CaAu3Si [P4/nmm] by DFT-r2SCAN -> DOS(EF) 0.41 per eV per atom
La2Pt6Sn [C2/m] by DFT-r2SCAN -> DOS(EF) 0.41 per eV per atom
WPd2Ag [P4/mmm] by DFT-r2SCAN -> DOS(EF) 0.47 per eV per atom
AgAu15In4 [P4/mmm] by DFT-r2SCAN -> DOS(EF) 0.32 per eV per atom
Zr3Ru3SiP2 [P-62m] by DFT-r2SCAN -> DOS(EF) 0.47 per eV per atom
Mg5PdAg2 [Pbam] by DFT-r2SCAN -> DOS(EF) 0.32 per eV per atom
Y4PtAu3 [Pmm2] by DFT-r2SCAN -> DOS(EF) 0.65 per eV per atom
Y6As2P3Se [C2/m] by DFT-r2SCAN -> DOS(EF) 0.16 per eV per atom
ordered Hf0.5Zr1.5Ni [P4mm] by DFT-r2SCAN -> DOS(EF) 0.72 per eV per atom
ordered Ta0.25Nb0.75Mo [Pmmm] by DFT-r2SCAN -> DOS(EF) 0.57 per eV per atom
Ca10Pt7Ge3 [P6_3/mcm] by DFT-r2SCAN -> DOS(EF) 0.18 per eV per atom
Ba3Sr6Zn [P-3m1] by DFT-r2SCAN -> DOS(EF) 0.64 per eV per atom
LaCo6Si6 [P6/mmm] by DFT-r2SCAN -> DOS(EF) 0.34 per eV per atom
La2Pt4ZnGe3 [P-4m2] by DFT-r2SCAN -> DOS(EF) 0.49 per eV per atom
Ca2AgSb [P4/mmm] by r²SCAN+rVV10 -> DOS(EF) 0.26 per eV per atom
Ni5GeB2 [I4/mcm] by DFT-r2SCAN -> DOS(EF) 0.47 per eV per atom
Ta4Ni2C [Fd-3m] by DFT-r2SCAN -> DOS(EF) 0.88 per eV per atom
C14 YOs2 [P6_3/mmc] by DFT-r2SCAN -> DOS(EF) 1.00 per eV per atom
Hf4SnSb7 [Pm] by DFT-r2SCAN -> DOS(EF) 0.27 per eV per atom
TbMgSn [I4/mmm] by DFT-r2SCAN -> DOS(EF) 0.34 per eV per atom
Y6Bi5Te [C2/m] by r²SCAN+rVV10 -> DOS(EF) 0.21 per eV per atom
Mg5Ga2Bi [I4/mcm] by DFT-r2SCAN -> DOS(EF) 0.41 per eV per atom
MnRh4Zn5 [C2/m] by DFT-r2SCAN -> DOS(EF) 0.21 per eV per atom
V6PtGe [Pm-3] by DFT-r2SCAN -> DOS(EF) 1.10 per eV per atom